At the revPBE0 level, Ag substituting for Ge in ilmenite-type ZnGeO3 (R-3) (1 in 8) shows a total spin moment m$_{s}$ of the cell of 1 Bohr magnetons and a largest single-site spin moment (m$_{max}$) of 0.455 Bohr magnetons. At the LDA level, a (110) surface slab of YPd$_{2}$Sn (film thickness ~7 Å) shows an average DOS within approximately ±0.2 eV of the Fermi level of 0.401 states/eV per atom. According to MACE-MPA-0 (machine-learned potential), the (010) surface of WMo (Cmme) (8.9 Å film) has a specific surface energy of 3.04 J m⁻². At the r2SCAN+D3(BJ) level, a neutral Mg-on-Hf antisite (Mg$_{\mathrm{Hf}}$) in MgZnHfO$_{4}$ (Imma) (28-site supercell, all Δμ = 0 relative to the elemental phases) shows a formation energy of 7.59 eV.